DFT results

DFT (r2SCAN) run on Ag1 Si3 Sr2 Zn4 in #115 finished: L* (CIELAB colour) = 75, CIE a* = -2, CIELAB b* = -5, C* (CIELAB color) = 5
DFT (r2SCAN) run on Al1 Ga8 Zn2 in #12 finished: L* (CIELAB colour) = 90, CIE a* = -1, CIELAB b* = -2, C* (CIELAB color) = 3